| formula | symmetry | functional | remark | volumetric mass density [g/cm3] |
|---|---|---|---|---|
| InSnF3 | P21/m | r²SCAN+rVV10 | elastically unstable | 5.27 |
| tetragonal Sr8GaRh3O16 | I-42m | r²SCAN | - | 5.81 |
| cubic Ba2BiSbO6 | Pn-3 | r²SCAN | - | 7.39 |
| cubic Ga3Bi | Pm-3m | r²SCAN | elastically unstable | 7.70 |
| trigonal Sr3Ga2ZrO8 | P-3m1 | r²SCAN | - | 5.11 |
| tetragonal Hf4PtGa | P4/mcc | r²SCAN | - | 13.7 |
| tetragonal MgZr2Ga9 | P4/mmm | r²SCAN | - | 6.70 |
| tetragonal InSnBi | I4mm | r²SCAN+rVV10 | - | 8.77 |
| orthorhombic V12RhAl3 | Pmmm | r²SCAN | - | 6.09 |
| orthorhombic ZnGa2Al2 | Ibam | r²SCAN | - | 4.85 |
| tetragonal Ba2Zn3Al4Si | P-4m2 | r²SCAN | - | 4.56 |
| tetragonal La2Ni3InSn4 | P-4m2 | r²SCAN | - | 7.95 |
| cubic Ti2Co | Fd-3m | r²SCAN | - | 5.86 |
| orthorhombic Sc2O2S | Fddd | r²SCAN | - | 3.69 |
| LaCrTaO6 | P-31c | r²SCAN+U | - | 6.52 |
| tetragonal Ba4Au | I4_1/amd | r²SCAN | - | 4.63 |